| compound | symmetry | case | functional | calculated energy gap [eV] |
|---|---|---|---|---|
| Al6 Ru3 Ti1 | No. 38 | +2% biaxial strain in the (010) plane | DFT (r2SCAN) | 0.0 |
| CaCH₂O₃Cl | No. 12 | -0.5% biaxial strain in the (001) plane | GLLB-SC | 5.9 |